According to r2SCAN+rVV10, P6/mmm VB2(10-12) on F-43m CdSe(110) (remark: this method failed a lab check: work of separation) has a work of separation of 2.14 J/m^2.
According to r2SCAN+rVV10, CuGaS2 (110) covered by PrAlO3 (10-14), coincidence cell 2 has a work of separation of 0.740 J/m^2, a minimum interfacial distance of 1.94 Å and an interfacial dipole energy of -1.07 eV.
According to r2SCAN+rVV10, In (101) covered by Ta2AlC (0001) has a work of separation of 3.12 J/m^2, a minimum interfacial distance of 2.92 Å and a contact potential difference of 1.27 eV.
At the r2SCAN+rVV10 level, Cu2O (110) covered by PtP2 (110) shows a work of separation of 1.72 J/m^2, a minimum interfacial distance of 2.18 Å and an interfacial dipole energy of 0.592 eV.
According to r2SCAN+rVV10, Na3P (10-11) covered by K2S3 (100) has a work of separation of 0.556 J/m^2, a minimum interfacial distance of 2.24 Å and an interfacial dipole energy of 1.39 eV.
According to r2SCAN+rVV10, rhombohedral LaAlO3 (01-12) covered by PbTe (100) has a work of separation of 0.813 J/m^2, a minimum interfacial distance of 2.20 Å and an interfacial dipole energy of 1.51 eV.
According to r2SCAN+rVV10, rhombohedral Al2O3 (11-23) covered by Al (111), coincidence cell 2 (remark: this method failed a lab check: work of separation) has a work of separation of 1.41 J/m^2.
At the r2SCAN+rVV10 level, YB2 (11-20) covered by Na (100), coincidence cell 3 shows a work of separation of 1.05 J/m^2, a minimum interfacial distance of 2.59 Å and a contact potential difference of -0.328 eV.
According to r2SCAN+rVV10, Sb2Te3 (0001) covered by Ag (111) (remark: this method failed a lab check: work of separation) has a work of separation of 0.810 J/m^2.
According to r2SCAN+rVV10, LaCu2 (10-11) covered by Nb (110) has a work of separation of 2.91 J/m^2, a minimum interfacial distance of 2.55 Å and a contact potential difference of 1.54 eV.
According to r2SCAN+rVV10, MnPt (110) covered by TaIrTe4 (001) has a work of separation of 1.27 J/m^2, a minimum interfacial distance of 2.57 Å and a contact potential difference of -0.295 eV.
According to r2SCAN+rVV10, HfO2 (010) (Pbca) covered by K2Se (110) has a work of separation of 0.856 J/m^2, a minimum interfacial distance of 2.45 Å and an interfacial dipole energy of -2.32 eV.